Simulation summary

## cubic perovskite LaAlO3, +2.25% (001) biaxial strain
HSE06 results
calculated energy band gap: 4.48 eV
observed: unstrained LaAlO3 (amorphous): band gap = 5.6 eV

## ordered InSe0.5S0.5, freestanding sheet
HSE06@PBE results
calculated energy band gap: 2.21 eV

## MgLu2O4 [I4/mmm], at 4.5 GPa
HSE06@PBE results
calculated energy band gap: 5.24 eV

## YPbPTe [P4/mmm]
PBE results
calculated energy band gap: 0.00 eV